Within PBEsol ΔSCF on r²SCAN geometries, a Mo atom (bonded to 3 O at 2.18 to 2.40 Å and 7 Mo at 2.63 to 3.29 Å; 3.1 Å from the defect's centre; in the electrode's outer plane) at La on Mo's site (0.6 Å outside the electrode's outer plane) in a stack of sandwich of non-crystalline Al2O3 between molybdenum (110) slabs enriched in oxygen by 6.2 atoms per nm² (remark: atoms' shifts narrowly missed their lab check; one small model of the interface; the stack has a lower, rebuilt form) is found to have a defect-induced shift in the Mo 3d binding energy of the same atom of -0.16 eV, an initial-state term of ΔE_B(Mo 3d) relative to the same atom in the defect-free model of -0.15 eV and a final-state (screening) contribution to the Mo 3d binding energy shift relative to the same atom in the defect-free structure of -0.01 eV. Within LAK ΔSCF on r²SCAN geometries, a Mo atom (bonded to 1 O at 2.23 Å and 10 Mo at 2.65 to 3.26 Å; 3.1 Å from the defect's centre; in the electrode's outer plane) at H on O's site (1.8 Å into the monoclinic HfO2(010) from the electrode's outer plane) in a stack of Mo(110)/monoclinic HfO2(010)/Mo(110) stack (remark: atoms' shifts narrowly missed their lab check; one small model of the interface; atoms move off their sites) is found to have a defect-induced shift in the Mo 3d binding energy of the same atom of -0.21 eV.